Relaxed structures from a DFT study of CH3CH(CH2)NCHCH adsorbed on Ni/Si-terminated NiSi(010) (axes b < a < c)

They can include metastable forms and reference structures, such as a clean host or a free molecule. Learned potentials proposed many of the starting structures, and made any amorphous part.

A slab (C5H8NNi40Si40), relaxed in rev-vdW-DF2 with the first 32 atoms held:
94
Lattice="11.2008 0 0 -5.6004 10.3126 0 0 0 25" pbc="T T F"
Ni 1.742 0.04 6
Ni 7.342 0.04 6
Si -0.473 0.931 6
Si 5.128 0.931 6
Ni 1.058 2.618 6
Ni 6.659 2.618 6
Si 3.273 3.509 6
Si 8.873 3.509 6
Ni 1.742 5.196 6
Ni 7.343 5.196 6
Si -0.473 6.087 6
Si 5.128 6.087 6
Ni 1.058 7.774 6
Ni 6.659 7.774 6
Si -2.328 8.666 6
Si 3.273 8.666 6
Si 2.328 1.647 7.682
Si 7.928 1.647 7.682
Ni -1.058 2.538 7.682
Ni 4.542 2.538 7.682
Si 0.473 4.225 7.682
Si 6.073 4.225 7.682
Ni -1.742 5.117 7.682
Ni 3.858 5.117 7.682
Si -3.273 6.803 7.682
Si 2.328 6.803 7.682
Ni -1.058 7.695 7.682
Ni 4.542 7.695 7.682
Si 0.473 9.382 7.682
Si 6.073 9.382 7.682
Ni -1.742 10.273 7.682
Ni 3.858 10.273 7.682
Si -0.452 0.942 9.337
Si 5.133 0.933 9.347
Ni 6.636 2.634 9.342
Si 8.828 3.508 9.324
Si -0.438 6.098 9.309
Ni 1.075 7.784 9.342
Ni 6.632 7.778 9.349
Si -2.349 8.688 9.326
Ni 7.346 0.05 9.38
Ni 1.749 0.057 9.35
Ni 1.078 2.633 9.389
Si 3.291 3.521 9.364
Ni 1.766 5.199 9.358
Ni 7.308 5.198 9.4
Si 5.109 6.073 9.38
Si 3.288 8.659 9.376
Ni -1.743 5.136 10.933
Ni -1.072 7.698 10.949
Si 7.931 1.702 11.037
Ni -1.087 2.547 10.978
Ni 4.536 2.518 11.048
Si 0.401 4.259 10.983
Si -3.242 6.836 10.983
Si 2.356 6.777 11.035
Si 0.44 9.365 11.007
Si 6.038 9.367 11.011
Ni 3.875 10.293 10.999
Si 2.364 1.624 11.051
Si 6.065 4.178 11.138
Ni 3.894 5.1 11.117
Ni 4.531 7.66 11.104
Ni -1.716 10.269 11.054
Ni 7.36 0.056 12.443
Ni 1.739 0.033 12.537
Ni 1.014 2.673 12.469
Ni 1.638 5.237 12.523
Ni 7.408 5.285 12.512
Ni 1.031 7.79 12.527
Ni 6.708 7.82 12.528
Si -0.373 0.908 12.617
Si 5.232 0.937 12.649
Si 3.143 3.498 12.648
Si 8.847 3.546 12.64
Si 3.17 8.659 12.633
Ni 6.756 2.645 12.73
Si -0.499 6.085 12.664
Si -2.365 8.613 12.67
Si 5.232 6.095 12.796
C 5.429 1.72 14.314
N 3.856 3.612 14.298
H 2.604 5.268 14.402
C 4.633 5.936 14.629
C 4.858 2.885 14.821
C 3.532 4.921 14.927
H 6.1 1.213 15.014
H 4.314 6.938 14.965
H 5.542 5.683 15.204
H 5.245 3.251 15.781
C 3.169 4.798 16.404
H 2.383 4.042 16.545
H 2.794 5.766 16.767
H 4.037 4.526 17.022

A slab (C5H8NNi40Si40), relaxed in rev-vdW-DF2 with the first 32 atoms held:
94
Lattice="11.2008 0 0 -5.6004 10.3126 0 0 0 25" pbc="T T F"
Ni 1.742 0.04 6
Ni 7.342 0.04 6
Si -0.473 0.931 6
Si 5.128 0.931 6
Ni 1.058 2.618 6
Ni 6.659 2.618 6
Si 3.273 3.509 6
Si 8.873 3.509 6
Ni 1.742 5.196 6
Ni 7.343 5.196 6
Si -0.473 6.087 6
Si 5.128 6.087 6
Ni 1.058 7.774 6
Ni 6.659 7.774 6
Si -2.328 8.666 6
Si 3.273 8.666 6
Si 2.328 1.647 7.682
Si 7.928 1.647 7.682
Ni -1.058 2.538 7.682
Ni 4.542 2.538 7.682
Si 0.473 4.225 7.682
Si 6.073 4.225 7.682
Ni -1.742 5.117 7.682
Ni 3.858 5.117 7.682
Si -3.273 6.803 7.682
Si 2.328 6.803 7.682
Ni -1.058 7.695 7.682
Ni 4.542 7.695 7.682
Si 0.473 9.382 7.682
Si 6.073 9.382 7.682
Ni -1.742 10.273 7.682
Ni 3.858 10.273 7.682
Si -0.464 0.939 9.347
Si 5.153 0.941 9.335
Si 3.238 3.512 9.326
Si 5.18 6.094 9.3
Ni 1.032 7.779 9.348
Ni 6.673 7.796 9.345
Si 3.254 8.685 9.325
Ni 1.744 0.048 9.383
Ni 7.348 0.058 9.355
Ni 1.043 2.635 9.356
Ni 6.687 2.63 9.39
Si 8.892 3.507 9.373
Ni 1.711 5.204 9.383
Ni 7.372 5.2 9.355
Si -0.5 6.09 9.373
Si -2.323 8.657 9.371
Ni 3.879 5.132 10.921
Ni 4.546 7.686 10.935
Si 2.373 1.677 11.012
Ni 4.542 2.55 10.973
Si 6.037 4.253 11
Si -3.275 6.792 11.046
Si 2.376 6.824 10.968
Si 0.419 9.366 10.999
Si 6.033 9.387 11.035
Ni -1.732 10.284 11.004
Ni 3.89 10.264 11.025
Si 7.986 1.639 11.065
Ni -1.069 2.52 11.081
Si 0.407 4.231 11.068
Ni -1.738 5.109 11.091
Ni -1.097 7.675 11.105
Ni 7.326 0.019 12.502
Ni 1.723 0.114 12.5
Ni 1.142 2.686 12.548
Ni 6.668 2.684 12.51
Ni 7.273 5.228 12.545
Ni 1.767 5.263 12.465
Ni 1.096 7.803 12.492
Si 5.233 0.932 12.612
Si 3.27 3.567 12.635
Ni 6.611 7.807 12.551
Si 3.22 8.599 12.606
Si -2.465 8.685 12.645
Si -0.413 0.974 12.725
Si 8.844 3.54 12.75
Si 5.132 6.063 12.656
Si -0.417 6.117 12.772
H 8.773 0.9 14.201
C 9.848 1.053 14.412
N -1.551 3.538 14.355
C -1.142 5.931 14.479
H 0.98 2.547 14.813
H 10.166 0.211 15.047
C -1.485 4.745 15.04
H -1.173 6.816 15.122
C -1.162 2.363 15.172
C 0.275 2.517 15.672
H 9.366 2.345 16.057
H -1.713 4.68 16.115
H 0.416 3.445 16.243
H 0.556 1.662 16.305

A slab (C5H8NNi40Si40), relaxed in rev-vdW-DF2 with the first 32 atoms held:
94
Lattice="11.2008 0 0 -5.6004 10.3126 0 0 0 25" pbc="T T F"
Ni 1.742 0.04 6
Ni 7.342 0.04 6
Si -0.473 0.931 6
Si 5.128 0.931 6
Ni 1.058 2.618 6
Ni 6.659 2.618 6
Si 3.273 3.509 6
Si 8.873 3.509 6
Ni 1.742 5.196 6
Ni 7.343 5.196 6
Si -0.473 6.087 6
Si 5.128 6.087 6
Ni 1.058 7.774 6
Ni 6.659 7.774 6
Si -2.328 8.666 6
Si 3.273 8.666 6
Si 2.328 1.647 7.682
Si 7.928 1.647 7.682
Ni -1.058 2.538 7.682
Ni 4.542 2.538 7.682
Si 0.473 4.225 7.682
Si 6.073 4.225 7.682
Ni -1.742 5.117 7.682
Ni 3.858 5.117 7.682
Si -3.273 6.803 7.682
Si 2.328 6.803 7.682
Ni -1.058 7.695 7.682
Ni 4.542 7.695 7.682
Si 0.473 9.382 7.682
Si 6.073 9.382 7.682
Ni -1.742 10.273 7.682
Ni 3.858 10.273 7.682
Si -0.465 0.969 9.341
Si 3.234 3.495 9.327
Si 5.19 6.094 9.296
Si 3.222 8.693 9.293
Ni 1.772 0.04 9.351
Ni 7.328 0.064 9.355
Si 5.118 0.906 9.372
Ni 1.047 2.637 9.368
Ni 6.663 2.617 9.379
Si 8.885 3.512 9.371
Ni 1.708 5.199 9.388
Ni 7.37 5.206 9.362
Si -0.501 6.091 9.381
Ni 1.022 7.785 9.351
Ni 6.699 7.799 9.364
Si -2.288 8.666 9.381
Ni 3.863 5.125 10.893
Ni 4.534 7.717 10.863
Si 2.372 1.608 11.015
Ni 4.524 2.509 10.983
Si 5.996 4.235 10.968
Si 2.395 6.851 10.954
Si 6.034 9.413 10.973
Ni 3.867 10.29 10.96
Si 7.957 1.666 11.063
Ni -1.101 2.549 11.103
Si 0.423 4.22 11.084
Ni -1.734 5.109 11.103
Si -3.232 6.823 11.069
Ni -1.07 7.684 11.132
Si 0.476 9.362 11.05
Ni -1.703 10.226 11.135
Ni 1.837 5.259 12.448
Ni 1.718 0.037 12.522
Ni 1.101 2.614 12.523
Ni 6.607 2.693 12.489
Ni 7.188 5.269 12.491
Ni 1.208 7.83 12.534
Ni 6.551 7.824 12.476
Ni 7.403 0.051 12.553
Si -0.388 0.884 12.643
Si 3.224 3.486 12.612
Si 5.044 6.117 12.624
Si 5.266 0.912 12.669
Si -0.301 6.141 12.683
Si 3.352 8.634 12.661
Si 8.718 3.575 12.766
Si -2.438 8.588 12.812
N -0.937 5.892 14.325
H 0.154 4.131 14.384
C -2.112 8.043 14.548
C -1.923 3.627 14.607
C -0.73 4.542 14.915
H 9.489 2.601 14.955
C -1.602 6.863 15.026
H 8.391 3.981 15.167
H -2.55 8.694 15.313
H -1.72 6.649 16.093
C -0.378 4.566 16.401
H 0.437 5.279 16.602
H -0.04 3.563 16.698
H -1.24 4.821 17.034

A slab (C5H8NNi40Si40), relaxed in rev-vdW-DF2 with the first 32 atoms held:
94
Lattice="11.2008 0 0 -5.6004 10.3126 0 0 0 25" pbc="T T F"
Ni 1.742 0.04 6
Ni 7.342 0.04 6
Si -0.473 0.931 6
Si 5.128 0.931 6
Ni 1.058 2.618 6
Ni 6.659 2.618 6
Si 3.273 3.509 6
Si 8.873 3.509 6
Ni 1.742 5.196 6
Ni 7.343 5.196 6
Si -0.473 6.087 6
Si 5.128 6.087 6
Ni 1.058 7.774 6
Ni 6.659 7.774 6
Si -2.328 8.666 6
Si 3.273 8.666 6
Si 2.328 1.647 7.682
Si 7.928 1.647 7.682
Ni -1.058 2.538 7.682
Ni 4.542 2.538 7.682
Si 0.473 4.225 7.682
Si 6.073 4.225 7.682
Ni -1.742 5.117 7.682
Ni 3.858 5.117 7.682
Si -3.273 6.803 7.682
Si 2.328 6.803 7.682
Ni -1.058 7.695 7.682
Ni 4.542 7.695 7.682
Si 0.473 9.382 7.682
Si 6.073 9.382 7.682
Ni -1.742 10.273 7.682
Ni 3.858 10.273 7.682
Ni 7.377 0.04 9.346
Si 5.183 0.932 9.296
Ni 1.023 2.618 9.346
Ni 6.682 2.627 9.35
Si 3.234 3.534 9.309
Si -0.45 6.102 9.337
Si 5.13 6.103 9.345
Ni 6.637 7.794 9.346
Si -2.374 8.656 9.319
Ni 1.703 0.037 9.397
Si 10.701 0.912 9.384
Si 8.892 3.498 9.381
Ni 1.745 5.221 9.355
Ni 7.35 5.208 9.377
Ni 1.083 7.796 9.395
Si 3.299 8.677 9.374
Ni 4.524 2.542 10.904
Ni -1.737 10.285 10.894
Si 7.942 1.587 11.049
Si 2.364 1.675 10.965
Si 0.435 4.203 11.013
Si 6.025 4.22 10.985
Ni -1.72 5.138 11.002
Ni 3.873 5.117 11.03
Si -3.256 6.859 11.034
Ni -1.071 7.713 10.979
Si 0.426 9.43 11.002
Ni -1.073 2.492 11.113
Si 2.369 6.8 11.062
Ni 4.529 7.691 11.078
Si 6.076 9.334 11.15
Ni 3.894 10.253 11.143
Ni 7.357 5.209 12.421
Ni 1.839 0.128 12.505
Ni 6.599 2.637 12.49
Ni 1.122 2.656 12.515
Ni 1.752 5.184 12.524
Ni 1.037 7.841 12.493
Ni 7.208 0.082 12.604
Si 5.037 0.948 12.642
Si 8.748 3.498 12.609
Si -0.352 6.073 12.604
Si 5.226 6.084 12.615
Si -2.342 8.695 12.639
Si 3.252 3.444 12.655
Ni 6.764 7.787 12.727
Si 3.17 8.688 12.728
Si -0.353 0.93 12.796
H 7.698 0.832 14.272
C 5.421 6.779 14.309
N 3.929 8.759 14.381
C 10.399 0.768 14.672
C 4.894 7.94 14.856
H 10.101 1.768 15.03
H 6.074 6.227 14.993
H 0.182 0.558 15.125
C 7.961 0.237 15.188
C 3.786 10.027 15.153
H 1.623 9.754 15.351
H 5.286 8.242 15.837
H 7.863 0.983 15.993
H 4.043 9.757 16.192

A slab (C5H8NNi40Si40), relaxed in rev-vdW-DF2 with the first 32 atoms held:
94
Lattice="11.2008 0 0 -5.6004 10.3126 0 0 0 25" pbc="T T F"
Ni 1.742 0.04 6
Ni 7.342 0.04 6
Si -0.473 0.931 6
Si 5.128 0.931 6
Ni 1.058 2.618 6
Ni 6.659 2.618 6
Si 3.273 3.509 6
Si 8.873 3.509 6
Ni 1.742 5.196 6
Ni 7.343 5.196 6
Si -0.473 6.087 6
Si 5.128 6.087 6
Ni 1.058 7.774 6
Ni 6.659 7.774 6
Si -2.328 8.666 6
Si 3.273 8.666 6
Si 2.328 1.647 7.682
Si 7.928 1.647 7.682
Ni -1.058 2.538 7.682
Ni 4.542 2.538 7.682
Si 0.473 4.225 7.682
Si 6.073 4.225 7.682
Ni -1.742 5.117 7.682
Ni 3.858 5.117 7.682
Si -3.273 6.803 7.682
Si 2.328 6.803 7.682
Ni -1.058 7.695 7.682
Ni 4.542 7.695 7.682
Si 0.473 9.382 7.682
Si 6.073 9.382 7.682
Ni -1.742 10.273 7.682
Ni 3.858 10.273 7.682
Si -0.437 0.935 9.327
Si 5.138 0.945 9.346
Si 8.835 3.518 9.316
Si -0.429 6.101 9.305
Si -2.354 8.676 9.323
Ni 7.344 0.04 9.384
Ni 1.746 0.054 9.357
Ni 1.089 2.632 9.389
Ni 6.643 2.638 9.354
Si 3.293 3.514 9.371
Ni 1.771 5.204 9.354
Ni 7.31 5.21 9.377
Si 5.095 6.09 9.376
Ni 1.075 7.793 9.355
Ni 6.63 7.778 9.352
Si 3.287 8.649 9.379
Ni -1.058 2.548 10.95
Ni -1.738 5.136 10.92
Si 7.991 1.675 10.984
Si 0.416 4.263 10.979
Si -3.244 6.824 10.986
Si 2.344 6.783 11.046
Ni -1.072 7.689 10.951
Si 0.415 9.389 11.032
Si 6.04 9.355 11.024
Ni -1.725 10.265 11.003
Ni 3.884 10.28 10.989
Si 2.383 1.646 11.073
Ni 4.53 2.534 11.078
Si 6.021 4.236 11.067
Ni 3.874 5.104 11.109
Ni 4.52 7.657 11.127
Ni 1.736 0.038 12.529
Ni 7.337 0.112 12.461
Ni 1.034 2.693 12.481
Ni 6.766 2.68 12.511
Ni 1.644 5.231 12.531
Ni 7.38 5.25 12.496
Ni 1.015 7.8 12.527
Ni 6.691 7.789 12.534
Si -0.373 0.934 12.607
Si 8.884 3.547 12.634
Si -2.394 8.614 12.626
Si 3.14 8.698 12.618
Si 5.198 0.981 12.675
Si 3.191 3.546 12.742
Si -0.488 6.066 12.663
Si 5.211 6.056 12.81
H 3.272 6.394 14.244
C 4.579 1.083 14.411
N 3.901 3.448 14.376
C 4.265 5.961 14.483
C 4.212 2.258 15
H 4.763 0.244 15.088
C 4.078 4.645 15.247
H 4.75 6.675 15.172
H 1.977 4.962 15.665
H 5.01 4.459 15.809
H 4.17 2.307 16.097
C 2.907 4.779 16.227
H 2.772 3.87 16.83
H 3.073 5.625 16.911
